compound	symmetry	theory	computed band gap [eV]
Br6 Lu1 Na3	R3, #146	HSE06	5.71